With r²SCAN+rVV10, we obtain for CsAgBTe2 in C222 a formation energy of -0.3 eV per atom.
Calculations on Na4SnS4 in P-421c with r2SCAN yield a density of 2.64 g/cm³, an energy above competing phases of -32 meV/atom and a cohesive energy of 3.30 eV/atom. Experimentally, it has a density of 2.64 g/cm³ (tetragonal, directly measured).
Calculations on Cu1 Ga1 Se4 Zn2 in #31 with r2SCAN yield a formation energy of -0.7 eV per atom.
Calculations on Cr1 H1 La1 O2 in #62 with the learned potential PET-OMATPES, at its own relaxed structure and not DFT's yield a volume in a learned potential, at its own relaxed structure of 11.76 Å³ per atom, a formation energy in a learned potential, at its own relaxed structures of -2.252 eV per atom and an energy above rivals in a learned potential, at its own relaxed structures of 98 meV per atom.